HSE06@PBE predicts that carbon replacing nitrogen (site 6 of 8) in ordered Ge0.5Si2.5N4 in Pm (on 1 of 16 sublattice sites) has a calculated largest Eg near the Fermi energy of 2.868 eV, a calculated energy gap between occupied and unoccupied states of 1.812 eV, a total magnetic moment per cell of 1 μB and a maximum local spin moment of 0.226 μB.